- Bi<sub>2</sub>Y<sub>6</sub>Sb<sub>3</sub>Te (P-1), W dopant on a Sb site (W<sub>Sb</sub>) (site 1 of 2), 1-in-9 replacement: HSE06 energy of substitution 7.55 eV
- gamma′-Co<sub>3</sub>Ta, W dopant on a Ta site (W<sub>Ta</sub>), 1-in-8 replacement: SG4 energy of substitution 0.58 eV
- Ca<sub>2</sub>TeCl<sub>2</sub> (P-3m1), Br dopant on a Te site (Br<sub>Te</sub>), 1-in-6 replacement: HSE06 (remark: doubtful: it includes the strain energy of another functional's geometry) energy of substitution 1.32 eV
- Rb3FeO3 (C2/m), Mg substituting for Fe, 1 in 6: PBEsol energy of substitution -1.43 eV
- NbPd2 (Immm), In substituting for Nb, 1 in 9: HSE06 (remark: doubtful: the cell isn't fully relaxed) energy of substitution 0.43 eV
- AuF<sub>2</sub> (Cmce), Zn dopant on an Au site (Zn<sub>Au</sub>), 1-in-8 replacement: PBEsol+D3(BJ) (remark: doubtful: it includes the strain energy of another functional's geometry) energy of substitution -3.78 eV
- A15 PtMo<sub>3</sub> (Pm-3n), Fe dopant on a Mo site (Fe<sub>Mo</sub>), 1-in-24 replacement: PBEsol energy of substitution 0.42 eV
- ScNbCo4 (F-43m), Zn substituting for Co, 1 in 16: SOGGA11 (remark: doubtful: it includes the strain energy of another functional's geometry) energy of substitution 0.32 eV
- orthorhombic perovskite TiBaO<sub>3</sub>, Se dopant on a Ti site (Se<sub>Ti</sub>), 1-in-6 replacement: HSE06 energy of substitution 7.99 eV
- TiAl3-type Pd<sub>3</sub>Ta, Ti dopant on a Ta site (Ti<sub>Ta</sub>), 1-in-9 replacement: r2SCAN+rVV10 energy of substitution -0.67 eV
- MgC<sub>2</sub> (P4<sub>2</sub>/mnm), Au dopant on a Mg site (Au<sub>Mg</sub>), 1-in-16 replacement: mBEEF (remark: doubtful: it includes the strain energy of another functional's geometry) energy of substitution 3.69 eV
- Ba3SiO5 (I4/mcm), Sr substituting for Ba (8-fold site), 1 in 12: MACE-MPA-0 (machine-learned potential) energy of substitution -0.25 eV
- Cs2CdSnCl6 (Fm-3m), I substituting for Cl, 1 in 18: PBEsol energy of substitution 0.86 eV
- Zn<sub>2</sub>Hg<sub>2</sub>MgSe<sub>5</sub> (I-4m2), In dopant on a Zn site (In<sub>Zn</sub>), 1-in-10 replacement: r2SCAN (remark: doubtful) energy of substitution 0.82 eV
- LaCoNiAs2 (Cmme), Ga substituting for As (4-fold site), 1 in 12: r2SCAN energy of substitution 0.87 eV
- TiCu<sub>2</sub>AgS<sub>4</sub> (I-42m), Se dopant on a S site (Se<sub>S</sub>), 1-in-16 replacement: r2SCAN energy of substitution 0.32 eV
- InSr<sub>3</sub>O (Pm-3m), Cd dopant on an In site (Cd<sub>In</sub>), 1-in-8 replacement: BEEF-vdW (remark: doubtful: it includes the strain energy of another functional's geometry) energy of substitution 0.55 eV
- ordered In<sub>1.5</sub>Al<sub>0.5</sub>Se<sub>3</sub> (Cm), P dopant on a Se site (P<sub>Se</sub>) (site 2 of 6), 1-in-18 replacement: LDA (remark: doubtful: it includes the strain energy of another functional's geometry) energy of substitution 2.23 eV
- epsilon-Al<sub>8</sub>Fe<sub>5</sub>, Mn dopant on an Al site (Mn<sub>Al</sub>) (12-fold site), 1-in-16 replacement: r2SCAN (remark: doubtful: it includes the strain energy of another functional's geometry) energy of substitution 0.27 eV
- orthorhombic SiSe<sub>2</sub>, vanadium dopant on a Si site, 1-in-12 replacement: vdW-DF2 (remark: doubtful: it includes the strain energy of another functional's geometry) energy of substitution -0.93 eV
- MoLa<sub>2</sub>O<sub>6</sub> (I4<sub>1</sub>/acd), Pt dopant on a Mo site (Pt<sub>Mo</sub>), 1-in-4 replacement: r2SCAN energy of substitution 9.76 eV
- Co5Ge3 (P63/mcm), Zn substituting for Ge, 1 in 12: PET-OMat-S (machine-learned potential) energy of substitution 0.56 eV
- PbZr3O7 (P21/m), F substituting for O (site 6 of 7), 1 in 28: SevenNet-l3i5 (machine-learned potential) energy of substitution 0.25 eV
- ZrB<sub>2</sub> (P-3m1), Na dopant on a Zr site (Na<sub>Zr</sub>), 1-in-18 replacement: OFR2 (remark: doubtful: it includes the strain energy of another functional's geometry) energy of substitution 4.37 eV